Compound & Space group & Method & Magnitude of the spin contribution to the plutonium magnetic moment in the presence of SOC [Bohr magnetons] & net μ$_{spin}$ (SOC) [μB per formula unit] \\
\hline
Rb$_{5}$Pu$_{2}$F$_{12}$ & No. 12 & r2SCAN+U & 3.84 & 8.71 \\